DFT results

orthorhombic Nb2BaO6 [C222_1]
functional: DFT-r2SCAN
powder d: 0.76 pm/V
largest d with pump and harmonic polarised alike: 1.04 pm/V
Miller ratio: 0.013 pm/V